DFT results

We ran r2SCAN molecular dynamics on the recoil ejection of Ru from the surface of bare Ru(10-10) (kick 50° from the outward normal at a random open azimuth to the Ru atom, which has 8 Ru-Ru bonds to the surface and is outermost, 0.92 nm² cell at 0 K, one trajectory after a recoil of 17.2 eV) and found that its kinetic energy of the Ru along the normal (at 14.08 fs) is 6.53 eV, its kinetic energy of the Ru along the normal (at 29.16 fs) is 6.41 eV, its kinetic energy of the Ru along the normal (at 42.95 fs) is 5.90 eV, its kinetic energy of the Ru along the normal (at 58.91 fs) is 4.52 eV, its kinetic energy of the Ru along the normal (at 77.38 fs) is 3.08 eV and its kinetic energy of the Ru along the normal (at 100.45 fs) is 1.89 eV.